When the initial uptake of bis(cyclopentadienyl)dihydridomolybdenum after the inhibitor acetylacetone (enol) (100 Pa; a full layer wherever it stays) on W(110) (bare) against a-Si3N4 terminated by NH2 at 4.3 per nm² and NH at 4.3 per nm² (precursor pressure of 10 Pa) is calculated with transition-state theory on rev-vdW-DF2//r2SCAN+rVV10 (no better than guessing on published processes) (remark: this method missed its lab check on sticking probabilities; first steps on ideal surfaces, not a film's selectivity; one patch of a glass that a learned potential made; the slab has a lower form; this approach missed its lab check on selectivity; uptake on W(110) may be too high), the log10(R_W(110)/R_Si3N4) for uptake at 150 °C is -9.1, the log10(R_W(110)/R_Si3N4) for uptake at 250 °C is -7.3 and the log10(R_W(110)/R_Si3N4) for uptake at 350 °C is -6.0.